Simulation summary

Calculations on the Se<sub>S</sub><sup>0</sup> defect in BiKSSe (R3m) (28-atom cell, from the pure elements) with PET-OMat-S (machine-learned potential) yield a formation enthalpy of 0.04 eV.
With HSE06+D3(BJ), we obtain for a neutral missing Br atom (VBr) (2-fold site) in RbTaSBr4 (C2, monoclinic) (28-atom cell, from the pure elements) (remark: doubtful: it includes the strain energy of another functional's geometry) a formation enthalpy of 3.08 eV.
Calculations on the Ga<sub>Sc</sub><sup>0</sup> defect in AuGaSc (P6<sub>3</sub>/mmc) (36-atom cell, from the pure elements) with HSE06 hybrid DFT (remark: doubtful: it includes the strain energy of another functional's geometry) yield a formation enthalpy of 2.41 eV.
Calculations on a neutral Se-on-S antisite (site 3 of 4) in SnSSe (P3m1) (36-atom cell, from the pure elements) with rev-vdW-DF2 yield a formation enthalpy of 0.22 eV.
With r2SCAN meta-GGA, we obtain for the V<sub>Ge</sub><sup>0</sup> defect (next to 2 Ge, 3 Sc and 4 Y) in Ge<sub>2</sub>ScY (Pmc2<sub>1</sub>) (32-atom cell, from the pure elements) a formation enthalpy of 2.31 eV.
With PET-OMat-S (machine-learned potential), we obtain for the V<sub>As</sub><sup>0</sup> defect in AsS<sub>2</sub>Sc<sub>4</sub>Si (P2/m) (32-atom cell, from the pure elements) a formation enthalpy of 3.03 eV.
With DFT-LDA, we obtain for the Pt<sub>Ta</sub><sup>0</sup> defect in PtS<sub>2</sub>Se<sub>2</sub>Ta (P3m1) (24-atom cell, from the pure elements) (remark: doubtful: it includes the strain energy of another functional's geometry) a formation enthalpy of 2.14 eV.
With WC, we obtain for the V<sub>S</sub><sup>0</sup> defect in Li<sub>3</sub>SSe<sub>3</sub>Ta (R3m) (32-atom cell, from the pure elements) (remark: doubtful: it includes the strain energy of another functional's geometry) a formation enthalpy of 4.08 eV.
With DFT (PBEsol), we obtain for the C<sub>i</sub><sup>0</sup> defect in Cu<sub>3</sub>Pd<sub>13</sub> (Amm2) (32-atom cell, Pd-rich) a formation enthalpy of 0.45 eV.
Calculations on the V<sub>Si</sub><sup>0</sup> defect (next to 3 Ru and 6 Zr) in RuSiZr (Cc) (36-atom cell, from the pure elements) with vdW-DF3-opt1 (remark: doubtful: it includes the strain energy of another functional's geometry) yield a formation enthalpy of 3.86 eV.
With rVV10, we obtain for a neutral Hf-on-Te antisite (site 2 of 3) in Hf2STe3 (C2/m) (36-atom cell, from the pure elements) a formation enthalpy of 3.74 eV.
Calculations on the V<sub>Co</sub><sup>0</sup> defect (site 1 of 6) in Co<sub>6</sub>Ge<sub>4</sub>Ni (P3m1) (33-atom cell, from the pure elements) with PET-OMat-S (machine-learned potential) yield a formation enthalpy of 0.76 eV.
With DFT (PBEsol), we obtain for a neutral Sr vacancy in SrZn2GeSi (I4mm) (25-atom cell, from the pure elements) a formation enthalpy of 2.78 eV.
Calculations on a neutral Cu vacancy in Pd5CuSn2 (Pbam) (32-atom cell, from the pure elements) with HSE06 hybrid DFT (remark: doubtful: it includes the strain energy of another functional's geometry) yield a formation enthalpy of 0.71 eV.
With DFT-LDA, we obtain for the V<sub>Au</sub><sup>0</sup> defect in Al<sub>3</sub>AuNi<sub>4</sub> (P4/mmm) (32-atom cell, from the pure elements) (remark: doubtful: it includes the strain energy of another functional's geometry) a formation enthalpy of 2.23 eV.
Calculations on the O<sub>i</sub><sup>0</sup> defect in Pd<sub>4</sub>Sb<sub>3</sub>SnSr<sub>2</sub> (P-4m2) (30-atom cell, from the pure elements) with r2SCAN+D3(BJ)-ATM yield a formation enthalpy of -2.20 eV.
With r2SCAN meta-GGA, we obtain for the Cu<sub>i</sub><sup>0</sup> defect in Au<sub>7</sub>CuIn<sub>2</sub>Sb<sub>2</sub> (C2/m) (24-atom cell, from the pure elements) (remark: doubtful: the cells may differ in a second way, such as a distortion that only some of them made, so their differences needn't come from the stated change) a formation enthalpy of 0.78 eV.
With r2SCAN+SOC, we obtain for a neutral Mo-on-W antisite in WMo2C3 (P-62m) (36-atom cell, from the pure elements) a formation enthalpy of -0.01 eV.
Calculations on the V<sub>Au</sub><sup>0</sup> defect (site 2 of 3) in Au<sub>6</sub>Si (P4/mmm) (28-atom cell, Si-rich) with r2SCAN meta-GGA yield a formation enthalpy of 0.41 eV.
Calculations on a neutral As vacancy (site 1 of 2) in Y8GeAs4S3 (R-3m) (32-atom cell, from the pure elements) with PET-OMat-S (machine-learned potential) yield a formation enthalpy of 3.55 eV.
Calculations on the Co<sub>Mn</sub><sup>0</sup> defect (next to 8 Mn) in Co<sub>3</sub>Mn<sub>4</sub> (R-3) (28-atom cell, Co-rich) with SevenNet-0 (machine-learned potential) yield a formation enthalpy of 0.18 eV.
Calculations on the V<sub>Ru</sub><sup>0</sup> defect (site 1 of 3) in Al<sub>6</sub>Cu<sub>2</sub>IrRu<sub>3</sub> (P4mm) (48-atom cell, from the pure elements) with DFT (PBEsol) yield a formation enthalpy of 1.40 eV.
Calculations on the V<sub>S</sub><sup>0</sup> defect (next to 3 Cd and 1 Zn) in Cd<sub>2</sub>HgS<sub>4</sub>Zn (P1) (32-atom cell, from the pure elements) with r2SCAN meta-GGA yield a formation enthalpy of 2.71 eV.
With r2SCAN meta-GGA, we obtain for the V<sub>Si</sub><sup>0</sup> defect in AlHf<sub>2</sub>Si<sub>2</sub> (Immm) (30-atom cell, from the pure elements) a formation enthalpy of 1.42 eV.
Calculations on the Mn<sub>Au</sub><sup>0</sup> defect (site 2 of 3) in Au<sub>5</sub>Cu<sub>2</sub>Mn (Pbam) (32-atom cell, from the pure elements) with r2SCAN meta-GGA yield a formation enthalpy of -0.38 eV.
With r2SCAN meta-GGA, we obtain for a neutral H interstitial in alpha-cristobalite GeO2 (P41212) (24-atom cell, Ge-rich) a formation enthalpy of 1.79 eV.
With DFT-LDA, we obtain for the O<sub>i</sub><sup>0</sup> defect in GePd<sub>3</sub>Pt<sub>3</sub>Si<sub>2</sub> (P3) (27-atom cell, from the pure elements) (remark: doubtful: it includes the strain energy of another functional's geometry) a formation enthalpy of -0.48 eV.
With DFT (PBEsol), we obtain for the V<sub>Sn</sub><sup>0</sup> defect (site 2 of 2) in ordered Sn<sub>0.25</sub>Ge<sub>0.75</sub> (R3m) (32-atom cell, Ge-rich) a formation enthalpy of 2.17 eV.
Calculations on a neutral Pd-on-Sn antisite in Pd5SnGe (P4/mmm) (28-atom cell, from the pure elements) with HSE06 hybrid DFT (remark: doubtful: it includes the strain energy of another functional's geometry) yield a formation enthalpy of 2.40 eV.
With PET-MAD-S 1.6 (machine-learned potential), we obtain for a neutral Te vacancy (next to 1 Hf and 2 Ti) in a sheet of Hf2TiSe2Te4 (27-atom cell, from the pure elements) a formation enthalpy of 1.70 eV.
Calculations on a neutral He interstitial in MgZnS2 (P-4m2) (under +1.5% of biaxial strain in the (001) plane, 32-atom cell, from the pure elements) with GAM yield a formation enthalpy of 0.70 eV.
Calculations on the V<sub>Ga</sub><sup>0</sup> defect (5-fold site) in Al<sub>4</sub>BaGa<sub>3</sub> (P4/mmm) (32-atom cell, from the pure elements) with r2SCAN meta-GGA (remark: doubtful) yield a formation enthalpy of 1.64 eV.